Calculations on F on O's site in amorphous In-Ga-Zn oxide (In:Ga:Zn = 1:3:6) (at an O site originally bonded to Ga at 1.84 Å, Zn at 1.99 Å, Zn at 2.01 Å, Zn at 2.07 Å, Fermi level at the conduction band minimum, against ½F2 and ½O2) with HSE06 (remark: a learned potential made the glass; not checked against measurements; one site in one model) yield a formation energy of the defect in the +1 charge state of -0.59 eV and a formation energy of the defect in the -1 charge state of 0.49 eV. Calculations on gaseous HfCl4 (name: hafnium tetrachloride) with binary-encounter-Bethe (BEB) theory on Hartree-Fock orbitals with an ωB97M-V threshold (remark: not checked against measurements; Hartree-Fock's electronic state may differ from DFT's) yield a total ionisation cross section σ_ion for 12 eV electrons of 0.00214 Å², a total ionisation cross section σ_ion for 15 eV electrons of 1.35 Å², a total ionisation cross section σ_ion for 20 eV electrons of 5.43 Å², a total ionisation cross section σ_ion for 30 eV electrons of 10.5 Å², a total ionisation cross section σ_ion for 50 eV electrons of 14.6 Å² and a total ionisation cross section σ_ion for 70 eV electrons of 15.3 Å². With r2SCAN, we obtain for an In atom (neighbours O at 2.06, 2.10, 2.11, 2.17 and 2.22 Å; nearest metal In at 3.24 Å; 4.01 Å from the defect) at an O vacancy (charge +1; the missing O was bonded to 2 In and 1 Ga; nearest metals Ga at 1.7 Å, In at 2.0 Å, In at 2.1 Å, In at 3.1 Å and Ga at 3.2 Å) in a-In–Ga–Zn–O with cation ratio In:Ga:Zn = 4:2:3 (remark: not checked against measurements; a learned potential made the glass; this method's Ga and In couplings were 30 to 70% too small in two measured radicals; the isotropic part lacks core polarization; this form is never the stable one in HSE06) an A_iso(¹¹⁵In) of 184 MHz, an A_min(¹¹⁵In) (hyperfine principal value of smallest magnitude) of 179 MHz, a ¹¹⁵In A-tensor principal value (middle by absolute value) of 179 MHz and a largest-magnitude principal value of the ¹¹⁵In hyperfine tensor of 193 MHz. With rev-vdW-DF2//r2SCAN+rVV10, we obtain for O-covered RuAl(110) at a coverage of 23.9 O atoms/nm², starting from the clean surface (1.00 nm² supercell) (remark: a rebuilt layer, which a real surface needn't reach; r2SCAN+rVV10 missed its lab check on level shifts; r2SCAN+rVV10's magnetism here may be an artefact) a work function of 4.68 eV and a work function shift with respect to the unmodified surface of -0.25 eV. Calculations on the H-elimination step cyclo[CH(O)CH₂CHCHCHCH]* → cyclo[CH(O)CHCHCHCHCH]* + H* on an Rh(111) slab with harmonic transition-state theory on rev-vdW-DF2 (remark: this method missed its lab check on barriers; the saddle is mainly another motion than the bond's breaking) yield a log10 k_fwd (s⁻¹) at 200 °C of 9.4, a log10 k_fwd (s⁻¹) at 300 °C of 10.0, a log10 k_fwd (s⁻¹) at 400 °C of 10.5 and a log10 of the reverse rate constant in s⁻¹ at 300 °C, per site at unit coverages of 4.0. With RPBE//rev-vdW-DF2, we obtain for SiCl₂N(CH₃)₂* → N(CH₃)₂* + SiCl₂* over the Si-terminated (011) facet of RhSi (MnP-type structure, b < a < c) (remark: not checked against measurements) an energy change of the surface reaction, each species adsorbed on its own of -0.05 eV. Calculations on N$_2$H$_4$* decomposition to 2 NH$_2$* on the (110) surface of molybdenum already carrying 1.7 cyclopentadienyl (Cp) groups per square nanometer (surface cell area 1.75 nm²) with r2SCAN+rVV10//rev-vdW-DF2 (remark: the same calculation in rev-vdW-DF2 missed its lab check on clean surfaces' barriers; any barrier to entering the layer is left out) yield an ETS − E(gas-phase reactant) of -1.21 eV. With PBEsol on r2SCAN+rVV10 geometries, we obtain for a self-supporting (112)-cut sheet of tetragonal anatase (I41/amd) TiO₂ made up of 6 layers of cations (3 HF adsorbed on each surface per 29 Å² cell) (remark: not checked against measurements; these methods wrongly put other TiO2 phases below rutile) an energy relative to bulk rutile (P42/mnm) and isolated HF at 0 K of -378.6 meV per cation and a ΔE_bulk of the parent crystal vs. rutile (P42/mnm) of -63.4 meV per cation.